Computed values

crystal & space group & system & method & remark & result \\
\hline
cubic Al3Sc (scandium trialuminide) & Pm-3m, #221 & substitutional Ti on the Sc site (Ti_Sc) & LAK + defect scattering theory & not checked against measurements & residual resistivity per atomic percent in the dilute limit 2.36 μΩ cm per at.% \\
monoclinic CuAl & C2/m, #12 & substitutional Cl (Cl_Cu) in the off-centre configuration, Cu 2a site, β = 125° & r²SCAN + defect scattering theory & not checked against measurements & Δρ_0,avg/c in the dilute limit 18.3 μΩ cm per at.%; a-axis residual resistivity per atomic percent in the dilute limit 22.2 μΩ cm per at.%; dρ_0,b/dc (c → 0) 13.7 μΩ cm per at.%; residual resistivity increase per at.% of defects along [001], dilute limit 17.6 μΩ cm per at.% \\
cubic RuAl (ruthenium monoaluminide) & Pm-3m, #221 & B at an interstitial site (B_i) & PBEsol + defect scattering theory & not checked against measurements & residual resistivity per atomic percent in the dilute limit 2.79 μΩ cm per at.% \\
orthorhombic TiSi2 (titanium disilicide) & Fddd, #70 & P at an interstitial site (P_i), lattice parameters ordered a < b < c & PBEsol + defect scattering theory & not checked against measurements; a host atom left its site as it relaxed & Δρ_0,avg/c in the dilute limit 10.6 μΩ cm per at.% \\